First-principles data

* bulk fcc Cu without defects, uniaxial extension normal to (114), 0 K, transverse dimensions held constant, no shearing, minimal periodic cell forbids slip, + = tension: RPBE normal stress at 32.25% strain 18.1 GPa, normal stress at 33% strain 18.1 GPa, normal stress at 36% strain 18.1 GPa, normal stress at 39% strain 17.9 GPa
* Bi substituting for Al at the Σ7 (321)[-111] symmetric tilt grain boundary in fcc Al, one Bi atom per 0.30 nm² of boundary, pulled along its normal at 0 K with the lateral lattice held, 52-site bicrystal 4.9 Å across at its narrowest with boundaries 14 Å apart, strain counted from the clean bicrystal's length, tension positive: RPBE (remark: not fully relaxed; a rearranged structure's, as it has already given way in part) normal stress at 24% strain 3.9 GPa